First-principles data

With SevenNet-l3i5 (machine-learned potential), we obtain for monoclinic Al2SSeTe (space group Cm) an average volume per atom of 27.4 Å^3/atom.